First-principles data

MoTiC2 (space group R3m, rhombohedral) | PBEsol+DMFT | largest lasting magnetic moment of any d shell in the paramagnetic regime: 0.000 μ_B | maximum equal-time d-shell moment: 1.705 μ_B | QP mass enhancement: 1.069
Mn2ErSi2 (space group I4/mmm, tetragonal) | PBEsol+DMFT | largest lasting magnetic moment of any d shell in the paramagnetic regime: 1.797 μ_B | maximum equal-time d-shell moment: 2.524 μ_B
RhMnBaP2 (space group I-4m2, tetragonal) | PBEsol+DMFT | largest lasting magnetic moment of any d shell in the paramagnetic regime: 0.663 μ_B | maximum equal-time d-shell moment: 2.092 μ_B | QP mass enhancement: 1.526
CoRh2Ir (space group I-4m2) | PBEsol+DMFT | largest lasting magnetic moment of any d shell in the paramagnetic regime: 0.861 μ_B | maximum equal-time d-shell moment: 1.700 μ_B | QP mass enhancement: 1.682